r2SCAN predicts that Ti3Nb2Mo(10-1) [P2_1/m] has a γ_surf of 2.16 J/m². r2SCAN gives the (110) surface of Fe7Ni [Im-3m] a γ_surf of 2.49 J/m².